r²SCAN+rVV10 run on Na(CH4ON2)Cl·H2O (C2), (100) surface, ending in H over H and N finished: surface energy per unit area = 0.26 J/m^2
r2SCAN run on Na2CdCl4 (Pbam), (111) surface, ending in Cl over Cl and Na finished: surface energy per unit area = 0.24 J/m^2
r2SCAN run on La2Ni5C3 (P4/mbm), (001) face, terminated by a half layer of La2Ni over Ni4C3 finished: surface energy per unit area = 1.58 J/m^2
r²SCAN+rVV10 run on Sr2SeS (P4/mmm), (100) surface, ending in half a plane of SrS over SrSe finished: surface energy per unit area = 0.80 J/m^2
r2SCAN run on Co3Ni8 (C2/m), (31-2) face, terminated by Co3Ni8 over Co3Ni8 finished: surface energy per unit area = 2.20 J/m^2
r2SCAN run on Ca2Ta2O7 (C2/m), (010) surface, ending in Ca over 2 O finished: surface energy per unit area = 0.86 J/m^2
r2SCAN run on AgAsSe2 (R-3m), (10-14) face, terminated by AgAsSe2 over AgAsSe2 finished: surface energy per unit area = 0.24 J/m^2
r2SCAN run on Sr2CdWO6 (P21/c), (010) surface, ending in O over O finished: surface energy per unit area = 1.05 J/m^2